Calculated properties

Task: estimate the DFT (PBEsol) result for orthorhombic CdMgB₄H₁₆ (Cmm2, No. 35) (remark: doubtful: the cell and its end members may not have kept one structure).
Answer: E_mix (ref. MgB₂H₈ and CdB₂H₈, both P42nm) 0.459 meV/atom